Computed values

Na₂Li₄MnCl₈ (I4/mmm, no. 139)
functional: RPBE
remark: doubtful: it includes the strain energy of another functional's geometry
energy of mixing ΔE_mix (reference states: Na₆MnCl₈ and Li₆MnCl₈, both in space group Fm3̄m): 24.95 meV/atom